{"compound": "electron-induced ion-pair dissociation of gaseous SnF2(NH2) into NH2⁺ and SnF2⁻", "method": "CCSD(T)//ωB97X-D3(BJ)", "remark": "not checked against measurements", "thermochemical threshold energy at 0 K [eV]": 11.08}
{"compound": "gas-phase dissociative ionization e⁻ + AlH(tBu) → AlH + tBu⁺ + 2 e⁻", "method": "r²SCAN-D4//ωB97X-D3(BJ)", "remark": "not checked against measurements", "thermochemical threshold energy at 0 K [eV]": 8.25}
{"compound": "gas-phase dissociative ionization e⁻ + TiCl3(OMe) → TiCl2(OMe) + Cl⁺ + 2 e⁻", "method": "ωB97M-V//ωB97X-D3(BJ)", "remark": "not checked against measurements", "thermochemical threshold energy at 0 K [eV]": 16.77}
{"compound": "the gas-phase dissociative ionization e⁻ + LaH3 → LaH2 + H⁺ + 2 e⁻", "method": "ωB97M-V//ωB97X-D3(BJ)", "remark": "not checked against measurements", "thermochemical threshold energy at 0 K [eV]": 16.45}
{"compound": "gas-phase dissociative electron attachment e⁻ + Hmmp → CH3OCHC(CH3)2OH + H⁻", "system": "parent molecule: 1-methoxy-2-methyl-2-propanol", "method": "PBE0-D3(BJ)//ωB97X-D3(BJ)", "remark": "not checked against measurements", "thermochemical threshold energy at 0 K [eV]": 3.32}
{"compound": "gas-phase DI channel e⁻ + SF4Cl → 2e⁻ + SF4⁺ + Cl", "method": "B2GP-PLYP-D3(BJ)//ωB97X-D3(BJ)", "remark": "not checked against measurements", "thermochemical threshold energy at 0 K [eV]": 11.86}
{"compound": "the gas-phase dissociative ionization e⁻ + SiH3I → SiH3⁺ + I + 2 e⁻", "method": "CCSD(T)//ωB97X-D3(BJ)", "remark": "not checked against measurements", "thermochemical threshold energy at 0 K [eV]": 11.16}
{"compound": "gas-phase dissociative electron attachment e⁻ + TiMeF → TiF + CH3⁻", "method": "CCSD(T)//ωB97X-D3(BJ)", "remark": "not checked against measurements", "thermochemical threshold energy at 0 K [eV]": 2.80}
{"compound": "the gas-phase dissociative electron attachment e⁻ + Zn(allyl)2 → Zn(allyl)⁻ + allyl", "method": "r²SCAN-D4//ωB97X-D3(BJ)", "remark": "not checked against measurements", "thermochemical threshold energy at 0 K [eV]": 0.93}
{"compound": "reaction PO2(OH)(g) + e⁻ → PO(OH)⁺(g) + O⁻(g) + e⁻", "method": "CCSD(T)//ωB97X-D3(BJ)", "remark": "not checked against measurements", "thermochemical threshold energy at 0 K [eV]": 14.50}
{"compound": "the gas-phase dissociative ionization e⁻ + Sn(O)H → SnO⁺ + H + 2 e⁻", "method": "ωB97M-V//ωB97X-D3(BJ)", "remark": "not checked against measurements", "thermochemical threshold energy at 0 K [eV]": 10.27}
{"compound": "the gas-phase dissociative electron attachment e⁻ + SiCl2BrI → SiCl2Br⁻ + I", "method": "r²SCAN-D4//ωB97X-D3(BJ)", "remark": "not checked against measurements", "thermochemical threshold energy at 0 K [eV]": 0.14}
{"compound": "gas-phase dissociative ionization e⁻ + AlMe(SiMe3) → Al(SiMe3) + CH3⁺ + 2 e⁻", "method": "CCSD(T)//ωB97X-D3(BJ)", "remark": "not checked against measurements", "thermochemical threshold energy at 0 K [eV]": 11.96}
{"compound": "gas-phase reaction e + GeHI2 → GeI2 + H⁺ + 2e", "method": "PBE0-D3(BJ)//ωB97X-D3(BJ)", "remark": "not checked against measurements", "thermochemical threshold energy at 0 K [eV]": 15.12}
{"compound": "the gas-phase dissociative ionization e⁻ + GeF(NH2)2 → GeF(NH2)⁺ + NH2 + 2 e⁻", "method": "PBE0-D3(BJ)//ωB97X-D3(BJ)", "remark": "not checked against measurements", "thermochemical threshold energy at 0 K [eV]": 10.98}
{"compound": "the gas-phase ion-pair formation e⁻ + Pb(OH)3 → Pb(OH)2⁺ + OH⁻ + e⁻", "method": "PBE0-D3(BJ)//ωB97X-D3(BJ)", "remark": "not checked against measurements", "thermochemical threshold energy at 0 K [eV]": 8.71}
{"compound": "dissociation of an isolated CFCl3 molecule into CCl3 and F⁻ upon capture of a free electron", "method": "r²SCAN-D4//ωB97X-D3(BJ)", "remark": "not checked against measurements", "thermochemical threshold energy at 0 K [eV]": 1.06}
{"compound": "reaction RuOCl4(g) + e⁻ → RuOCl3⁺(g) + Cl⁻(g) + e⁻", "method": "r²SCAN-D4//ωB97X-D3(BJ)", "remark": "not checked against measurements", "thermochemical threshold energy at 0 K [eV]": 7.51}
{"compound": "gas-phase dissociative electron attachment e⁻ + Rh(C4H6) → Rh⁻ + 1,3-C4H6", "system": "ligand: butadiene", "method": "r²SCAN-D4//ωB97X-D3(BJ)", "remark": "not checked against measurements; an atom's spin-orbit lowering may be too small", "thermochemical threshold energy at 0 K [eV]": 1.23}
{"compound": "gas-phase ion-pair formation e⁻ + Hf(OMe)3 → Hf(OMe)2⁺ + OCH3⁻ + e⁻", "method": "PBE0-D3(BJ)//ωB97X-D3(BJ)", "remark": "not checked against measurements", "thermochemical threshold energy at 0 K [eV]": 9.48}
{"compound": "gas-phase dissociative ionization e⁻ + IrCp(CO)(NCMe) → IrCp(NCMe)⁺ + CO + 2 e⁻", "system": "NCMe: acetonitrile", "method": "r²SCAN-D4//ωB97X-D3(BJ)", "remark": "not checked against measurements", "thermochemical threshold energy at 0 K [eV]": 8.78}
{"compound": "gas-phase dissociative electron attachment e⁻ + Ir(acac)3 → Ir(acac)2⁻ + acac", "system": "acac: acetylacetonato", "method": "PBE0-D3(BJ)//ωB97X-D3(BJ)", "remark": "not checked against measurements", "thermochemical threshold energy at 0 K [eV]": 2.22}
{"compound": "the gas-phase dissociative ionization e⁻ + TaS2 → TaS + S⁺ + 2 e⁻", "method": "PBE0-D3(BJ)//ωB97X-D3(BJ)", "remark": "not checked against measurements; a ground state's spin is unsure", "thermochemical threshold energy at 0 K [eV]": 15.84}
{"compound": "gas-phase dissociative ionization e⁻ + Ge(OH)(acac) → Ge(acac)⁺ + OH + 2 e⁻", "system": "acac: acetylacetonato", "method": "PBE0-D3(BJ)//ωB97X-D3(BJ)", "remark": "not checked against measurements", "thermochemical threshold energy at 0 K [eV]": 9.74}